At the HISS level, near-interface oxygen vacancy in a-ZrO2/a-Al2O3 (a-ZrO2 side, 2.0 Å from interface 1, site with 3 Zr nearest neighbors) (remark: one site in one model; a metastable level in HSE06; the glass itself may hold the carrier; the defect moves or rebonds away from this site; a nearby site is lower; a lower state of another sort isn't counted; not converged with the cell's size; a lower structure may be missing; the same calculation in HSE06 missed its lab check) shows an Et − Ev (+2/+1), a-ZrO2 of 5.08 eV.